First-principles data

Formula  Symmetry  System  Method  Work function [eV]
Cu1 Ga3 Ta2  P63/mmc, no. 194  (21-30)-oriented surface  DFT-r2SCAN  4.35